First-principles data

DFT-PBEsol run on CuNbO3 (R-3) finished: onset energy of strong light absorption (abs. coeff. 10/μm) = 1.328 eV, optical reflectance for 589 nm light = 45.64 %, index of refraction at 589 nm = 3.339, absorption index k at 589 nm = 2.397, index of refraction at 193 nm = 1.983, absorption index k at 193 nm = 1.145
DFT-PBEsol run on Cd4Hf3SnO12 (P-1), -3% uniaxial strain along [001] finished: onset energy of strong light absorption (abs. coeff. 10/μm) = 3.720 eV, optical reflectance for 589 nm light = 16.75 %, index of refraction at 589 nm = 2.385, absorption index k at 589 nm = 0.001, index of refraction at 193 nm = 2.394, absorption index k at 193 nm = 1.415
TASK run on K2NiF4-type Ca2GeO4 (I4/mmm, no. 139) finished: onset energy of strong light absorption (abs. coeff. 10/μm) = 6.404 eV, optical reflectance for 589 nm light = 8.058 %, index of refraction at 589 nm = 1.793, absorption index k at 589 nm = 0.000, index of refraction at 193 nm = 2.142, absorption index k at 193 nm = 0.154
DFT-r2SCAN run on La2AlInO6 (R-3, no. 148) finished: onset energy of strong light absorption (abs. coeff. 10/μm) = 5.283 eV, optical reflectance for 589 nm light = 12.98 %, index of refraction at 589 nm = 2.127, absorption index k at 589 nm = 0.000, index of refraction at 193 nm = 2.481, absorption index k at 193 nm = 0.998
DFT-HSE06 run on Sr2CoZnO2S2 (P3m1) finished: onset energy of strong light absorption (abs. coeff. 10/μm) = 4.327 eV, optical reflectance for 589 nm light = 12.37 %, index of refraction at 589 nm = 2.085, absorption index k at 589 nm = 0.000, index of refraction at 193 nm = 2.463, absorption index k at 193 nm = 0.735
HSE06+D3(BJ) run on Se (P-1), at 1 GPa finished: onset energy of strong light absorption (abs. coeff. 10/μm) = 1.992 eV, optical reflectance for 589 nm light = 40.02 %, index of refraction at 589 nm = 4.322, absorption index k at 589 nm = 0.708, index of refraction at 193 nm = 1.547, absorption index k at 193 nm = 1.506 [experimental value: Se (amorphous) at ambient pressure: refractive index = 2.45 (at 2000 nm)]
DFT-PBEsol run on ilmenite-type ZnGeO3, -1.5% biaxial strain in the (11-20) plane finished: onset energy of strong light absorption (abs. coeff. 10/μm) = 4.135 eV, optical reflectance for 589 nm light = 13.69 %, index of refraction at 589 nm = 2.175, absorption index k at 589 nm = 0.000, index of refraction at 193 nm = 2.301, absorption index k at 193 nm = 0.712
HSE06+D3(BJ) run on α-SeO2 finished: onset energy of strong light absorption (abs. coeff. 10/μm) = 5.447 eV, optical reflectance for 589 nm light = 11.32 %, index of refraction at 589 nm = 2.014, absorption index k at 589 nm = 0.000, index of refraction at 193 nm = 2.789, absorption index k at 193 nm = 1.145 [experimental value: refractive index = 1.76 (at 589 nm)]